Calculated properties

Q: What does ωB97X-D3(BJ) give for gaseous ReO2F⁻ (doublet, anion of: fluorodioxorhenium)?
A: The Hirshfeld charge on the Re atom is 0.20 e, the Hirshfeld charge on each O atom is -0.44 e, the Hirshfeld charge on the F atom is -0.32 e, the Hirshfeld spin population on the Re atom is 0.83, the Hirshfeld spin population on each O atom is 0.04 and the Hirshfeld spin population on the F atom is 0.08.

Q: What does ωB97X-D3(BJ) give for gaseous ReOBr⁻ (doublet, anion of: bromooxorhenium)?
A: The Hirshfeld charge on the Re atom is -0.24 e, the Hirshfeld charge on the O atom is -0.39 e, the Hirshfeld charge on the Br atom is -0.37 e, the Hirshfeld spin population on the Re atom is 1.04, the Hirshfeld spin population on the O atom is -0.04 and the Hirshfeld spin population on the Br atom is 0.00.

Task: estimate the ωB97X-D3(BJ) result for gaseous ReCl5⁺ (doublet, cation of: rhenium pentachloride).
Answer: Hirshfeld charge on the Re atom 0.57 e, least positive Hirshfeld charge on one Cl atom 0.06 e, most positive Hirshfeld charge on one Cl atom 0.20 e, Hirshfeld spin population on the Re atom 0.74, lowest Hirshfeld spin population on one Cl atom -0.01 and highest Hirshfeld spin population on one Cl atom 0.07

Task: estimate the ωB97X-D3(BJ) result for gaseous ReO3Me⁻ (doublet, anion of: methyltrioxorhenium).
Answer: Hirshfeld charge on the Re atom 0.55 e, least positive Hirshfeld charge on one O atom -0.48 e, most positive Hirshfeld charge on one O atom -0.45 e, Hirshfeld charge on the methyl ligand -0.18 e, Hirshfeld spin population on the Re atom 0.59 and lowest Hirshfeld spin population on one O atom 0.03

Task: estimate the ωB97X-D3(BJ) result for gaseous ReBr4⁺ (triplet, cation of: rhenium tetrabromide).
Answer: Hirshfeld charge on the Re atom 0.43 e, Hirshfeld charge on each Br atom 0.14 e, Hirshfeld spin population on the Re atom 1.32 and Hirshfeld spin population on each Br atom 0.17

Task: estimate the ωB97X-D3(BJ) result for gaseous ReO(NH2)⁺ (quartet, cation of: amidooxorhenium).
Answer: Hirshfeld charge on the Re atom 0.97 e, Hirshfeld charge on the O atom -0.15 e, Hirshfeld charge on the amido ligand 0.18 e, Hirshfeld spin population on the Re atom 2.77, Hirshfeld spin population on the O atom 0.12 and Hirshfeld spin population on the amido ligand 0.11

Task: estimate the ωB97X-D3(BJ) result for gaseous ReO(NMe2)⁻ (doublet, anion of: (dimethylamido)oxorhenium).
Answer: Hirshfeld charge on the Re atom -0.23 e, Hirshfeld charge on the O atom -0.45 e, Hirshfeld charge on the dimethylamido ligand -0.33 e, Hirshfeld spin population on the Re atom 1.01, Hirshfeld spin population on the O atom -0.02 and Hirshfeld spin population on the dimethylamido ligand 0.01

Task: estimate the ωB97X-D3(BJ) result for gaseous ReBr5⁻ (quartet, anion of: rhenium pentabromide).
Answer: Hirshfeld charge on the Re atom 0.27 e, least positive Hirshfeld charge on one Br atom -0.28 e, most positive Hirshfeld charge on one Br atom -0.16 e, Hirshfeld spin population on the Re atom 2.29, lowest Hirshfeld spin population on one Br atom 0.14 and highest Hirshfeld spin population on one Br atom 0.16

Task: estimate the ωB97X-D3(BJ) result for gaseous ReOF5 (name: pentafluorooxorhenium).
Answer: Hirshfeld charge on the Re atom 0.98 e, Hirshfeld charge on the O atom -0.17 e, least positive Hirshfeld charge on one F atom -0.23 e and most positive Hirshfeld charge on one F atom -0.14 e